r2SCAN+rVV10 predicts that hexagonal PaZr2 (P-6m2, #187) has a formation energy per atom of 0.06 eV per atom.